clean Ru(0001) vs. AlN(0001) with 75% of the surface Al atoms terminated by NH2 and 25% by NH3, initial uptake of bis(ethylcyclopentadienyl)ruthenium after the inhibitor aniline (100 Pa; a layer with a one-molecule gap in each cell wherever it stays), under 10 Pa of precursor / transition-state theory on r2SCAN+rVV10 (no better than guessing on published processes) (remark: this method missed its lab check on sticking probabilities; first steps on ideal surfaces, not a film's selectivity; this approach missed its lab check on selectivity; uptake on AlN may be too low; uptake on Ru(0001) may be too high) / log10[uptake rate on Ru(0001) / uptake rate on AlN] at 150 °C 36.6 / log10[uptake rate on Ru(0001) / uptake rate on AlN] at 250 °C 30.5 / log10[uptake rate on Ru(0001) / uptake rate on AlN] at 350 °C 26.3